DFT results

A (110) slab of Li<sub>2</sub>PtAl intermetallic in No. 216 (12.7 Å film) was studied in r²SCAN+SOC, where its electron work function equals 3.9 eV.
The (001) surface of PdIn in P213 (5.2 Å film) was studied in r²SCAN, where its electron work function equals 4.4 eV.
A (110) slab of Ti<sub>2</sub>Rh intermetallic in No. 139 (8.6 Å film) was studied in vdW-DF-cx, where its electron work function equals 3.8 eV.
Within HISS, a (0001) slab of Hf<sub>3</sub>ZrIn<sub>3</sub> intermetallic in No. 176 (7.5 Å film) is found to have an electron work function of 4.2 eV.
Within BEEF-vdW, a (001) slab of copper zirconium telluride (Cu<sub>2</sub>ZrTe<sub>3</sub>) in No. 12 (21.4 Å film) is found to have an electron work function of 4.4 eV.
A (10-10) slab of iron cobalt silicide (FeCoSi) in No. 189 (20.3 Å film) was studied in r²SCAN, where its electron work function equals 4.5 eV.
Neutral V<sub>Pd</sub> in a sheet of palladium selenide (Pd<sub>2</sub>Se<sub>3</sub>) (20-atom cell) was studied in PBEsol, where its electron work function equals 5.1 eV.
A (001) slab of Mn<sub>2</sub>Pt<sub>6</sub>Ni intermetallic in No. 69 (11.6 Å film) was studied in PBEsol (remark: not the ground state), where its electron work function equals 5.3 eV.